{"compound": "a-InGaZnO₄ cooled at a rate of 3 × 10¹² K/s", "system": "O atom (of a hydroxyl; neighbours Zn at 1.97 Å (which has 4 O), Zn at 2.05 Å (4 O), In at 2.23 Å (6 O); H at 0.988 Å; 0.99 Å from the defect) at interstitial H (charge +1; as a hydroxyl; nearest metals In at 2.3 Å, Zn at 2.4 Å, Zn at 2.4 Å, Ga at 2.7 Å and In at 2.8 Å), spectral broadening 1 eV, measured ZnO peak used as the energy calibration standard", "method": "LAK with a full core hole on r²SCAN geometries", "remark": "not checked against measurements; a learned potential made the glass; includes a lasting rearrangement of the glass", "O K-edge absorption cross section at the 1st of 2 peaks [Mb]": 1.17, "oxygen K-edge photoabsorption cross section at peak 2 of 2 [Mb]": 1.10}